Computed values

beta-trisilicon tetranitride, hafnium–magnesium complex (Hf$_{\mathrm{Si}}$–Mg$_{\mathrm{Si}}$), spin-polarized, total moment 1 μB at charge state +1 and 0 μB at charge state 0, not the lowest-energy structure but a metastable one at charge state 0; r2SCAN meta-GGA (remark: one charge would lose its carrier to a band; depends on the cell's size; such barriers missed their lab check, and real ones can be far lower); classical barrier for hole capture at charge state 0 (configuration-coordinate diagram): 0.12 eV; Marcus barrier for hole capture in charge state 0: 0.12 eV
p(2×2) buckled-dimer reconstruction of clean Ge(100), gain peak (mostly the antisymmetric deformation of CH3 bonded to N; the higher in wavenumber of 2 such) in the infrared difference spectrum (after less before, reacting groups only, field normal to the surface, 20 cm-1 line width) of the step Hf(NMe2)4 → Hf(NMe2)3* + NMe2*, supercell cross-section 1.3 nm²; r2SCAN+rVV10 (remark: not checked against measurements; the product may have lower forms); IR intensity increase ΔI per cell, as one line of the same peak height: 6.8 km/mol